Crystal; Space group; Theory; Remark; ΔE_mix vs. P21/m CaSbN and P21/m SrSbN [meV atom⁻¹]
ordered Sr0.25Ca0.75SbN; Cm; optB86b-vdW; doubtful: it includes the strain energy of another functional's geometry; 10.27